Computed values

formula; symmetry; case; method; remark; calculated band gap [eV]; experiment
PrErO3; Pnma; -; DFT-r2SCAN; 4f levels left out; 5.42; -
Hg4CdTeS4; I-4; -; DFT-HSE06; -; 0.59; -
RuCd7As16; I222; -; DFT-HSE06; -; 0.90; -
LiInSe; R-3m; -; DFT-HSE06; -; 0.64; -
Ta2O5; C2/c; -; DFT-r2SCAN; -; 3.62; Ta2O5 (phase not stated): band gap = 4.2 eV (300 K)
Ba2GeN2; P42/mbc; -; DFT-HSE06; -; 0.31; -
hafnium(II) chloride; P63/mmc; start: r²SCAN; GW (G₀W₀@r2SCAN); -; 1.51; -
K3Nb2O6F; I4/mmm; -; DFT-HSE06; -; 2.98; -
carborundum; I4cm; -; DFT-HSE06; -; 3.34; SiC (phase not stated): band gap = 3.23 eV (one of several polytypes)
H3P7O9; P1; -; GW (G₀W₀@r2SCAN); -; 6.73; -
Ag2AlF5; Immm; -; r2SCAN+rVV10; -; 1.92; -
La2S3; I-42d; -; DFT-HSE06; -; 2.75; La2S3 (phase not stated): band gap = 2.8 eV
digallium trisulfide; P-4m2; -; HSEsol; -; 3.37; Ga2S3 (α): optical gap = 3.42 eV (77 K)
NaZn2Ta2F15; P2/c; -; DFT-HSE06; -; 6.67; -
Zn4Ta2O9; P-3c1; -; DFT-HSE06; -; 4.81; -
LuCuSe2; Pnma; -; DD-r2SCANH with spin-orbit coupling; -; 2.27; -